At the r²SCAN level, A15 V3As [Pm-3n] shows a r2SCAN electron-phonon resistivity at 300 K in the lowest-resistivity direction, including any SOC correction of 75.23 μΩ cm.
At the r²SCAN level, InZr [P4/mmm, no. 123] shows a r2SCAN electron-phonon resistivity at 300 K in the lowest-resistivity direction, including any SOC correction of 11.90 μΩ cm.
At the r²SCAN level, CaCdSr [P4/nmm, no. 129] shows a r2SCAN electron-phonon resistivity at 300 K in the lowest-resistivity direction, including any SOC correction of 20.60 μΩ cm and a phonon-limited mass resistivity at 300 K of 78.2 μΩ cm g/cm³.
At the r²SCAN level, CdIn5Tm2 [Pbam, no. 55] shows a r2SCAN electron-phonon resistivity at 300 K in the lowest-resistivity direction, including any SOC correction of 13.84 μΩ cm.